the gas-phase dissociative electron attachment e⁻ + C2F5Br → C2F5⁻ + Br, parent molecule: bromopentafluoroethane / r2SCAN-D4//ωB97X-D3(BJ) (remark: not checked against measurements) / 0 K thermochemical limit for the reaction 1.20 eV
reaction cod* → cyclo[CCH2CH2CHCHCH2CH2CH]* + H* on Rh(211), cod: 1,5-cyclooctadiene / rev-vdW-DF2 (remark: not checked against measurements) / Δ_rE for separately adsorbed species -0.22 eV
rock-salt-structured MgO with Mg-site Ca substitution (1 in 16 f.u.), stress-free, space group Im-3m, pseudocubic axes a ≤ b ≤ c / PBEsol on r2SCAN+rVV10 geometries (remark: not checked against measurements) / average a-axis dynamical effective charge of magnesium 1.98 e / average Born dynamical charge of Mg along b 1.98 e / mean Mg Born charge Z* parallel to the c axis 1.98 e / average a-axis dynamical effective charge of calcium 2.30 e / average Born dynamical charge of Ca along b 2.30 e / mean Ca Born charge Z* parallel to the c axis 2.30 e
one Mg atom on free-standing monolayer 1H-WSe2 with two Se vacancies, one in each face and as close as they can be / HSE06+rVV10 on r2SCAN+rVV10 geometries (remark: the same calculation in r2SCAN+rVV10 missed its lab check) / adsorption energy at the most stable site, relative to the isolated atom (positive = bound) 1.16 eV / energy at the top of the pass-through barrier, relative to the atom far from the sheet 1.29 eV / most favorable site energy, adatom on the perfect sheet as reference -0.86 eV / energy at the top of the pass-through path measured from the adatom state on the pristine monolayer 1.59 eV
silyl-transfer reaction MoO2Cl2 + Si2H6 → MoO2(SiH3)Cl + SiH3Cl in the gas phase / PBE0-D3(BJ)//ωB97X-D3(BJ) (remark: not checked against measurements; DFT didn't confirm the whole path; part of the path wasn't followed, so the barrier may be higher) / singlet TS enthalpy at 298 K with respect to the isolated reactants 120.6 kJ/mol
Zr(NEtMe)4 adsorbed on hydroxylated α-Al2O3(0001), with 15.3 bridging OH per nm², not dissociated, surface concentration 0.73E14 cm-2 / ωB97M-V//r2SCAN+rVV10 (remark: not checked against measurements) / binding energy to the surface (negative if bound) -1.41 eV
bare Cu(111) surface, reaction C2H5* → C2H4 + H* at a full inhibitor layer of iodoethane (bound by EtI → C2H5* + I*; 2.7 per nm²), 1.48 nm² surface unit cell / r2SCAN+rVV10 / d_TS(C–H) of the bond cleaved in the reaction 1.65 Å / smallest of the 3 scissile carbon–copper bond distances at the transition state 2.19 Å / longest carbon–copper distance in the transition state among the 3 such bonds broken in the reaction 2.44 Å / lower bound on the imaginary frequency along the reaction coordinate at the transition state 838 cm^-1 / ZPE contribution to the barrier height -0.15 eV
c-Si, Os_i, overall spin moment 1 μB when the defect charge is +1, 2 μB when it is 0 / r²SCAN / total mass-weighted distortion ΔQ (+1/0) 0.52 amu^½ Å / largest shift in atomic position between the relaxed +1 and 0 charge states 0.03 Å
wurtzite InN (P6_3mc), Sn_In / HSE06 (remark: a further charge may be stable; this method missed its lab check) / most positive thermodynamically stable charge state 1 e / lower limit of the stable charge states 0.00 e
Y-substituted polar orthorhombic Hf0.5Zr0.5O2 with Y on 6.25% of cation sites and 1.56% of the O sites vacant to compensate it, zero stress, single Hf15Zr15Y2O63 SQS, homogeneous polarization switching via Pbcm, O ions crossing the cation planes / r2SCAN+rVV10 (remark: this method missed its lab check; real films switch at far lower fields) / theoretical intrinsic coercivity from the steepest slope of the polarization-reversal path, forward 17.2 MV/cm / theoretical intrinsic coercivity from the steepest slope of the polarization-reversal path, backward 15.9 MV/cm
monoclinic HfO2 (P21/c) alloyed with Ce at 6.25% of the metal sites, Hf30Ce2O64 SQS supercell, one configuration, matched to the polar phase's (001) plane at +1% biaxial strain, own lowest-energy orientation / r2SCAN+rVV10 / monoclinic β angle 98.9 degrees / crystal volume per cation-sublattice site 34.90 Å^3 / average in-plane stress (positive = tensile, negative = compressive) 3.4 GPa
amorphous InGaZnO4 (cooled at 270 K/ps), In atom (bonded to 5 O; 3.55 Å from the defect) at an O vacancy (charge 0; the missing O was bonded to 2 In and 1 Ga; nearest metals Ga at 1.6 Å, In at 1.7 Å, In at 2.5 Å, In at 3.5 Å and In at 3.5 Å) / r²SCAN (remark: not checked against measurements; a learned potential made the glass; with the core hole its sign may differ) / initial-state contribution to the In 1s binding energy shift from the average over In atoms in the defect-free film 0.11 eV / initial-state contribution to the In 1s binding energy shift, referenced to the same atom with no defect present 0.13 eV
aqueous conversion of [Ta(NO2)(OH)4(H2O)] (distorted octahedral, singlet, ligand bound by 1 O) to [Ta(NO2)(OH)4(H2O)] (pentagonal bipyramidal, singlet, ligand bound by 2 O), ligand, in any protonation state: nitrite / PBE0-D3(BJ)/SMD//B3LYP-D4 with no outer waters (remark: not checked against measurements) / ΔG°(25 °C) 9.3 kJ/mol
hydroxylated (101) surface of α-cristobalite SiO2, 4.9 OH nm⁻², all single silanols, reaction O-Hf(NEtMe)3* → O-HfH(NEtMe)2* + MeN=CHMe (β-hydride elimination; following O-H* + Hf(NEtMe)4 → O-Hf(NEtMe)3* + HNEtMe; the grafted Hf is bonded to one O and one OH of the surface), surface cell area 1.63 nm² / rev-vdW-DF2//r2SCAN+rVV10 (remark: not checked against measurements; the saddle may be that of another motion) / ΔE‡ 1.59 eV / reverse barrier from the adsorbed products 0.44 eV / ΔE‡_overall, largest rise from any state to a subsequent one, desorption step included 2.09 eV
2H-WSe2, Fe_W / r2SCAN+rVV10 / shortest Fe–Se bond length, q = -3 2.49 Å / Fe displacement from the ideal lattice site, charge state -3 0.02 Å
4H-SiC (P6_3mc), Pd_Si, Si(h) site, total magnetization 0 μ_B (q = +2) and 1 μ_B (q = +1) / HSE06 / total mass-weighted distortion ΔQ (+2/+1) 0.82 amu^½ Å / largest shift in atomic position between the relaxed +2 and +1 charge states 0.10 Å
interstitial B at the Σ9 (221)[1-10] symmetric tilt grain boundary in fluorite CoSi2, 2.36 solute atoms/nm² / r2SCAN + Landauer transport (remark: this method missed its lab check on pure metals' clean boundaries; the solute changed the boundary's structure; may not be converged) / increase in resistance-area product over the clean boundary 0.030 fΩ m² / area-normalized resistance 2.01 fΩ m² / 1 − T̄ (T̄ = mean electron transmission probability) 62.0 % / Landauer conductance per unit area 0.3087 ×10¹⁵ S/m²
wurtzite GaN, P_Ga, q = +2, defect density 1×10²⁰ cm⁻³, without phonon-carrier scattering, orientational average / HSE06 (partly with r2SCAN force constants) + T-matrix and Boltzmann transport (remark: the same calculation in r2SCAN missed its lab check on dopants that give free carriers; the defect's scattering is probably a little low) / 200 K lattice thermal conductivity 243 W m⁻¹ K⁻¹ / 400 K lattice thermal conductivity 109 W m⁻¹ K⁻¹ / 600 K lattice thermal conductivity 73.0 W m⁻¹ K⁻¹
wurtzite AlN (P63mc), Ir on Al's site, in its lowest form at each charge / r²SCAN (remark: not checked against measurements) / (0/+) thermodynamic transition level above the valence band edge 1.84 eV / shift per unit pressure of the (+1/0) defect level measured from the valence band edge, E_T − E_V 7 meV/GPa / pressure coefficient of the depth of the (+1/0) charge transition level below the conduction band edge 35 meV/GPa
interstitial H in non-crystalline Ga-Zn oxide of metal ratio Ga:Zn = 1:1, 162-atom supercell, sample 3, E_F at the CBM, referenced to ½H2 / r²SCAN (remark: a learned potential made the glass; not checked against measurements; includes a lasting rearrangement of the glass) / formation energy E_f at the most favorable site for OH with two neighboring trapped electrons at charge -1 0.07 eV
NaCl-type AlN with 16.7% Ca and 16.7% Si substitution on the cation sublattice, zero stress, one Al32Ca8Si8N48 special quasirandom structure (SQS) / LDA (remark: the same calculation in r2SCAN+rVV10 missed its lab check) / energy relative to the wurtzite phase 319.2 meV per formula unit
MoF6 on TiN(111) terminated by a complete O layer in the following N positions, with H on one third of the O, not dissociated, surface concentration 1.08E14 cm-2 / r2SCAN+rVV10 (remark: not checked against measurements; an idealized termination; a bond of the surface opens) / binding energy to the surface (negative if bound) -2.12 eV
abstraction GeH4(g) + OH(g) → GeH3(g) + H2O(g) / CCSD(T)//ωB97X-D3(BJ) / enthalpy change of the reaction at 298 K -134.3 kJ/mol
Nb (Im-3m), Br_Nb / RPBE + defect scattering theory / residual resistivity per atomic percent in the dilute limit 6.25 μΩ cm per at.%